Computed values

Sn2SiHfO8 in No. 47 was studied in PBE0@PBE, where its calculated band gap equals 4.24 eV.
YNbO4 (yttrium niobate) in No. 4 was studied in LDA (remark: doubtful: it includes the strain energy of another functional's geometry), where its E_form equals -3.50 eV per atom.
A neutral K vacancy in K2CaC2O6 in R-3m (33-atom cell) was studied in LDA (remark: doubtful: the moment doesn't fit the electron count, so bands are partly filled on this k-mesh), where its total spin moment ms of the cell equals 0.778 Bohr magnetons and its highest spin moment of any atom equals 0.075 Bohr magnetons.
Within PBEsol, the (10-10) surface of SnGe in P-3m1 (7.4 Å film, hydrogen-capped) is found to have a density of states within about 0.2 eV of the Fermi energy of 0.059 states/eV per atom and a surface energy γ relative to the bulk crystal and gas-phase H2 of 0.254 J m⁻².
TiSnSe4 in No. 164 was studied in LDA, where its density of states within about 0.4 eV of the Fermi energy equals 0.305 states/eV per atom.
HgIn2 in No. 139 was studied in PBEsol, where its density of states within about 0.2 eV of the Fermi energy equals 0.425 states/eV per atom and its average vF equals 12.53 10⁵ m/s.
Within r2SCAN+D3(BJ), antimony substituting for molybdenum in 2H-molybdenum diselenide in No. 194 (substitution level 1/8) is found to have a cell parameter a of 3.391 angstrom, a unit cell dimension c of 12.84 angstrom, an average nearest-neighbor distance at the 6-coordinate dopant site of 2.667 angstrom and a change in cell volume per atom of 4.128 %.
Within PET-OMat-S+D3(BJ) (machine-learned potential), Sn2TeSSe2 in P2/m is found to have an E_form of -0.32 eV per atom.
Within rSCAN, Ni2Ga3 in No. 164 is found to have a density of states within about 0.2 eV of the Fermi energy of 0.261 states/eV per atom.
Within r2SCAN+D3(BJ), nitrogen substituting for sulfur (next to 3 Hf) in HfSnS2Se2 in No. 156 (substitution level 1/8) is found to have a calculated gap between the highest occupied and lowest unoccupied levels of 0.000 eV.
The (100) surface plane of CdMnS2 in No. 31 (d_slab = 6.1 Å) was studied in PBEsol, where its electron affinity χ equals 4.28 eV.
Within PBEsol, the (110) surface of VFeSb in F-43m (4.0 Å film) (remark: doubtful) is found to have a mean nearest-neighbour (NN) spacing of 2.216 angstrom, an extent of the slab's atomic coordinates along the surface normal of 2.664 angstrom and a separation of the closest pair of atoms of 2.050 angstrom.
Within MS2, the (010) surface plane of InGa3P4 in No. 8 (d_slab = 9.8 Å) is found to have an E_vac − E_VBM of 5.52 eV.
Within GW (G₀W₀@PBE), Ti2Pt2SiGe in No. 115 is found to have a calculated band gap of 1.28 eV.
The (11-20) surface plane of GaAlPSb in No. 156 (d_slab = 8.3 Å) was studied in PBE, where its surface formation energy equals 0.37 J m⁻².
Within PBEsol, arsenic substituting for sulfur (site 4 of 4) in SrB4S7 in No. 31 (with 7.14% arsenic) is found to have a calculated widest band gap in the vicinity of the Fermi level of 1.154 eV and a calculated gap between the highest occupied and lowest unoccupied levels of 0.518 eV.
Within rev-vdW-DF2, a freestanding sheet of GeSb2Te4 (GST124) in No. 160 (1 ML) is found to have an E_form of -0.06 eV per atom.
Se substituting for S in ZnS in P3m1 (1 in 18) was studied in SevenNet-0 (machine-learned potential), where its substitutional energy equals 0.25 eV.
SnZrS2Se2 in No. 156 was studied in SCAN, where its calculated widest band gap in the vicinity of the Fermi level equals 0.864 eV and its calculated gap between the highest occupied and lowest unoccupied levels equals 0.864 eV.
The (001) surface plane of Nb3Au2 in No. 139 (d_slab = 15.1 Å) was studied in PET-MAD-S 1.6 (machine-learned potential), where its surface formation energy equals 1.47 J m⁻².
HfZr3N4 in No. 47 was studied in AM05, where its density of states within about 0.4 eV of the Fermi energy equals 0.305 states/eV per atom.
Nitrogen substituting for oxygen (site 4 of 6) in SbTiNbO6 in No. 2 (with 8.33% nitrogen) was studied in WC, where its total spin moment ms of the cell equals 1 Bohr magnetons and its highest spin moment of any atom equals 0.593 Bohr magnetons.
Within PBE, a (100)-oriented film of TaWGe2Si2 (around 8 Å in thickness, indices relative to the ordered structure's axes, outermost Ge exchanged for C) is found to have a vacuum work function of 4.51 eV.
Within vdW-DF-cx, manganese substituting for titanium in Heusler TiRu2Al in No. 225 (substitution level 1/8) is found to have a total spin moment ms of the cell of 2.153 Bohr magnetons and a highest spin moment of any atom of 2.433 Bohr magnetons.
Within PBEsol, sulfur substituting for nitrogen (site 2 of 2) in β-silicon nitride (substitution level 1/16) (remark: doubtful: it includes the strain energy of another functional's geometry) is found to have a substitutional energy of 5.29 eV.
The (110) surface plane of orthorhombic tridymite (silicon dioxide) in No. 20 (d_slab = 4.4 Å) was studied in PBE, where its electron affinity χ equals 2.88 eV. As measured, SiO2 (phase not stated) has an electron affinity of 0.9 eV.
A (110)-oriented film of InAs (indium(III) arsenide) (~9 Å thick) was studied in HSE03, where its calculated band gap equals 1.36 eV.
Within PBEsol, the (001) surface plane of Ni3In2Sb2 in No. 12 (d_slab = 9.9 Å) is found to have a surface formation energy of 0.79 J m⁻².
Within PBEsol, the (11-20) surface plane of Ca2NI in No. 166 (d_slab = 7.5 Å) is found to have a mean nearest-neighbour (NN) spacing of 2.501 angstrom, an extent of the slab's atomic coordinates along the surface normal of 6.762 angstrom and a separation of the closest pair of atoms of 2.218 angstrom.
Phosphorus substituting for tellurium in MgZn3S3Te in No. 156 (substitution level 1/4) was studied in LDA (remark: doubtful: the moment doesn't fit the electron count, so bands are partly filled on this k-mesh), where its total spin moment ms of the cell equals 0.525 Bohr magnetons and its highest spin moment of any atom equals 0.124 Bohr magnetons.
Within PBE, the (100) surface of In3P2As in I-4m2 (6.4 Å film) is found to have an electron affinity χ of 4.45 eV.
The (010) surface plane of CoNiSi2 in No. 26 (d_slab = 11.5 Å) was studied in r2SCAN, where its vacuum work function equals 4.18 eV.